First-principles data

| crystal | space group | functional | result |
|---|---|---|---|
| V4S9Br4 | P4/nmm, no. 129 | r2SCAN+rVV10 | maximum spin moment within an atomic sphere 1.28 Bohr magnetons; mean spin-splitting energy over the uppermost 1 eV of the occupied bands 0.006 eV; average spin splitting in the lowest 1 eV of unoccupied states 0.008 eV; energy change from the most favourable altermagnetic order to the most favourable competing order 0.2 meV per magnetic atom |
| KLiBr2 | Cmcm, no. 63 | r2SCAN+rVV10 shifted to the HSE06 gap | direct absorption onset at α = 1 μm⁻¹ 5.74 eV; computed onset energy in excess of the band gap Eg 0.10 eV; direct absorption onset at α = 10 μm⁻¹ 6.65 eV; α_dir(589 nm) 0.00 per μm; limiting efficiency of a 0.5-micrometre-thick solar cell based on the direct absorption spectrum 0.0 % |